First-principles data

r²SCAN gives Co5 Ir1 (Cmmm, #65) a cobalt 3d occupation number per atom of 7.7, an EF-referenced center of mass of the occupied Co 3d partial DOS of -2.96 eV, an iridium 5d occupation number per atom of 8.1 and an EF-referenced center of mass of the occupied Ir 5d partial DOS of -3.56 eV. r²SCAN gives C1 Cr3 Ge1 (Cmcm, #63) a carbon 2p occupation number per atom of 3.3 and an EF-referenced center of mass of the occupied C 2p partial DOS of -4.86 eV. r²SCAN predicts that Hf1 Nb1 Ta2 (Immm, #71) has a hafnium 5d occupation number per atom of 3.0, an EF-referenced center of mass of the occupied Hf 5d partial DOS of -1.63 eV, a tantalum 5d occupation number per atom of 4.0, an EF-referenced center of mass of the occupied Ta 5d partial DOS of -1.56 eV, a niobium 4d occupation number per atom of 4.4 and an EF-referenced center of mass of the occupied Nb 4d partial DOS of -1.54 eV. r²SCAN predicts that Al2 Ga9 Y3 (Immm, #71) has an aluminum 3p occupation number per atom of 2.0 and an EF-referenced center of mass of the occupied Al 3p partial DOS of -4.52 eV. r²SCAN+U predicts that Ba1 Co3 La2 O9 (P-3, #147) has a cobalt 3d occupation number per atom of 7.0, an EF-referenced center of mass of the occupied Co 3d partial DOS of -3.56 eV, an oxygen 2p occupation number per atom of 5.0 and an EF-referenced center of mass of the occupied O 2p partial DOS of -2.64 eV. r²SCAN predicts that Ba2SnGe (P21/m) has a barium 5p occupation number per atom of 6.0, an EF-referenced center of mass of the occupied Ba 5p partial DOS of -14.30 eV, a tin 5s occupation number per atom of 1.6, an EF-referenced center of mass of the occupied Sn 5s partial DOS of -7.18 eV, a tin 5p occupation number per atom of 3.5 and an EF-referenced center of mass of the occupied Sn 5p partial DOS of -2.01 eV. r²SCAN gives Ba2PdGe6 (P-3m1) a germanium 4p occupation number per atom of 2.9 and an EF-referenced center of mass of the occupied Ge 4p partial DOS of -2.89 eV. r²SCAN gives C1 Ni2 Rh1 Zn1 (P4/mmm, #123) a nickel 3d occupation number per atom of 8.8, an EF-referenced center of mass of the occupied Ni 3d partial DOS of -2.17 eV, a rhodium 4d occupation number per atom of 8.2, an EF-referenced center of mass of the occupied Rh 4d partial DOS of -3.33 eV, a zinc 3d occupation number per atom of 10 and an EF-referenced center of mass of the occupied Zn 3d partial DOS of -7.40 eV. r²SCAN+rVV10 gives La1 Rb1 S3 Zn1 (Cmcm, #63) a rubidium 4p occupation number per atom of 6.0, a centre of gravity of the occupied Rb 4p states with respect to the top of the valence band of -9.72 eV, a lanthanum 5d occupation number per atom of 1.8, a lanthanum 4f occupation number per atom of 0.2, a centre of gravity of the occupied La 4f states with respect to the top of the valence band of -0.72 eV and a zinc 3d occupation number per atom of 10. r²SCAN+U+rVV10 predicts that Br8 Mo1 Rb1 Tl2 (P2/m, #10) has a rubidium 4p occupation number per atom of 6.0, a centre of gravity of the occupied Rb 4p states with respect to the top of the valence band of -10.13 eV, a thallium 6s occupation number per atom of 1.6, a centre of gravity of the occupied Tl 6s states with respect to the top of the valence band of -4.69 eV, a thallium 6p occupation number per atom of 1.1 and a molybdenum 4d occupation number per atom of 4.6. r²SCAN gives Cs2KNa2ReO6 (C2/m) a cesium 5p occupation number per atom of 5.9, a centre of gravity of the occupied Cs 5p states with respect to the top of the valence band of -7.42 eV, a potassium 3p occupation number per atom of 6.0, a centre of gravity of the occupied K 3p states with respect to the top of the valence band of -12.57 eV, a rhenium 5d occupation number per atom of 3.8 and a centre of gravity of the occupied Re 5d states with respect to the top of the valence band of -4.31 eV. r²SCAN+rVV10 gives MgAl2Te2Se2 (P1) an aluminum 3p occupation number per atom of 1.8, a tellurium 5s occupation number per atom of 1.7, a centre of gravity of the occupied Te 5s states with respect to the top of the valence band of -10.45 eV, a tellurium 5p occupation number per atom of 4.6, a centre of gravity of the occupied Te 5p states with respect to the top of the valence band of -1.74 eV and a selenium 4p occupation number per atom of 4.8.